Task: estimate the LDA result for ordered Sn<sub>0.125</sub>Si<sub>0.375</sub>Ge<sub>0.5</sub> (space group R3m) (under biaxial strain of -3.6% in the (10-10) plane).
Answer: lattice parameter a 4.021 Å, lattice constant c 37.80 Å, density 4.793 g/cm^3, mean nearest-neighbour (NN) spacing 2.356 Å, shortest Si nearest-neighbour distance 2.313 Å and distance from Si to its farthest first-shell neighbor 2.413 Å

Q: What does PBE give for Hf2ZrNb2N5 (space group R-3m)?
A: The lattice parameter a is 3.175 Å, the lattice constant c is 39.19 Å, the density is 10.25 g/cm^3, the mean nearest-neighbour (NN) spacing is 2.242 Å, the shortest N nearest-neighbour distance is 2.231 Å and the distance from N to its farthest first-shell neighbor is 2.315 Å.

Task: estimate the r2SCAN result for ZrWSn<sub>2</sub>Se<sub>4</sub>S<sub>4</sub> (space group C2/m) (under biaxial strain of -0.75% in the (100) plane).
Answer: lattice parameter a 12.94 Å, b-axis lattice constant 7.705 Å, lattice constant c 7.183 Å, density 5.267 g/cm^3, mean nearest-neighbour (NN) spacing 2.539 Å and shortest Zr nearest-neighbour distance 2.578 Å

Task: estimate the PBEsol result for Cs2Ge2Br3I3 (space group Cm).
Answer: lattice parameter a 8.139 Å, b-axis lattice constant 8.085 Å, lattice constant c 11.40 Å, density 4.566 g/cm^3, mean nearest-neighbour (NN) spacing 2.928 Å and conventional-cell β 90.57 degrees